Calculated properties

Task: estimate the DFT-r2SCAN result for Zr2Ir12Si7 (P-3, No. 147).
Answer: formation energy -0.84 eV/atom

Task: estimate the DFT-r2SCAN result for Ca2Pd5Cu2Ge (P4/mbm, No. 127).
Answer: formation energy -0.51 eV/atom